Simulation summary

CsHICl [Pm, monoclinic] by r²SCAN+rVV10 => principal EFG component V_zz at the Cs site 4.26 ×10²¹ V/m², Cs quadrupolar asymmetry parameter η_Q 0.52, unsigned quadrupole coupling constant (QCC) of Cs 0.354 MHz, highest-frequency Cs NQR line 0.074 MHz, principal EFG component V_zz at the H site 1.12 ×10²¹ V/m², H quadrupolar asymmetry parameter η_Q 0.02
RhNi₂Ca₂Ge₂ [Pmma, orthorhombic] by DFT (r2SCAN) => principal EFG component V_zz at the Ni site 3.02 ×10²¹ V/m², Ni quadrupolar asymmetry parameter η_Q 0.97, unsigned quadrupole coupling constant (QCC) of Ni 11.8 MHz, highest-frequency Ni NQR line 6.78 MHz, principal EFG component V_zz at the Rh site 3.78 ×10²¹ V/m², Rh quadrupolar asymmetry parameter η_Q 0.13
Ga₂Ru₂YC [P4/mmm, tetragonal] by DFT (r2SCAN) => principal EFG component V_zz at the Y site -1.79 ×10²¹ V/m², Y quadrupolar asymmetry parameter η_Q 0.00, principal EFG component V_zz at the Ru site 2.91 ×10²¹ V/m², Ru quadrupolar asymmetry parameter η_Q 0.87, unsigned quadrupole coupling constant (QCC) of Ru 32.3 MHz, highest-frequency Ru NQR line 8.75 MHz
Ga₃Ni₂Mg₂ [C2/m, monoclinic] by DFT (r2SCAN) => principal EFG component V_zz at the Mg site -1.45 ×10²¹ V/m², Mg quadrupolar asymmetry parameter η_Q 0.28, unsigned quadrupole coupling constant (QCC) of Mg 6.96 MHz, highest-frequency Mg NQR line 2.06 MHz, principal EFG component V_zz at the Ni site -3.27 ×10²¹ V/m², Ni quadrupolar asymmetry parameter η_Q 0.29